Simulation summary

| Compound | Symmetry | Functional | Maximum eigenvalue of the hole effective-mass tensor [m_e] | Splitting between the top two valence bands at the VBM [eV] | Minimum energy separation to the next conduction band for states near the CBM [eV] | Smallest separation ΔE_min to the next band for near-edge hole states [eV] | Absolute CBM offset between spin channels [eV] | Depth of the highest opposite-spin valence state below the valence band maximum [eV] |
|---|---|---|---|---|---|---|---|---|
| CuMn2LiAs2 | P42/nmc | r2SCAN | 7.42 | 0.00 | 0.00 | 0.00 | 0.00 | 0.00 |
| NbSe2Cl2 | C2/m | r2SCAN+rVV10 | 6.52 | 1.11 | 0.87 | 0.89 | 0.00 | 0.00 |